DFT results

PET-OMat-S (machine-learned potential) gives SnBa5S6 (C2/m, no. 12) a volume of 32.3 Å³/atom. PET-MAD-S 1.6 (machine-learned potential) gives Hf3Ti2W (Cmmm) a bulk modulus of 106 GPa. r2SCAN meta-GGA predicts that the (101) surface plane of Au3TiMg2 (P4/mmm, no. 123) (12.0 Å thick film) has a density of states within about 0.2 eV of the Fermi level of 0.531 states/eV per atom, a spin polarisation near the Fermi level of 17.18 % and a largest spin moment on one atom of 1.060 μB. MACE-MPA-0 (machine-learned potential) predicts that InAgS2O8 (C2/m, no. 12) has a formation energy of -1.45 eV/atom. r2SCAN+D4 predicts that S at the Sb position in Al3InP2Sb2 (Cmm2, no. 35) (25% S-doped) has a theoretical gap between filled and empty levels of 0.000 eV. DFT (PBEsol) predicts that the (110) surface plane of IrTaHf2 (P4/mmm, no. 123) (4.6 Å thick film) has a work function of 4.09 eV. DFT (PBEsol) predicts that the (100) surface of Pb3SeTe2 (Pmmn) (4.5 Å film) has a surface energy of 0.26 J/m2. r2SCAN+SOC gives a neutral vacant Ru site in Ir3RuCa2Si4 (P-4m2, no. 115) (periodic cell with 40 atoms) a density of states within about 0.4 eV of the Fermi level of 0.430 states/eV per atom. r2SCAN+rVV10 gives an atomically thin sheet of Pt3TeS4Se (R3, no. 146) (1L) a formation energy of -0.37 eV/atom. PET-OMAD-S (machine-learned potential) predicts that the (11-20) surface plane of ScCsS2 (P63/mmc, no. 194) (9.6 Å thick film) has a surface energy of 0.46 J/m2. DFT (PBEsol) gives a neutral vacant As site (site 2 of 2) in Sc4As3Se (Cmmm, no. 65) (32-atom cell, μi = μi(pure element)) a formation energy of 3.31 eV. DFT-LDA gives ScNaS2 (R-3m, no. 166) a theoretical widest gap near the Fermi level of 1.585 eV and a theoretical gap between filled and empty levels of 1.585 eV. SevenNet-l3i5 (machine-learned potential) gives Pt5Fe4V (P4/mmm, no. 123) a lowest optical phonon at the zone centre (negative if imaginary) of 36.13 cm⁻¹. PBEsol+DMFT gives the (110) surface plane of WVGeSi3 (P4mm, no. 99) (4.5 Å thick film) a largest lasting moment of a d shell in the paramagnet of 0.556 μB, a largest instantaneous moment of a d shell of 1.973 μB and a mass enhancement of the quasiparticles of 1.257. AM05 gives Cu3Hg4Pt (Pmmm, no. 47) a theoretical band gap of 0.00 eV. HSE03 gives Al3ZnCu4 (Pmma, no. 51) a density of states within about 0.4 eV of the Fermi level of 0.172 states/eV per atom.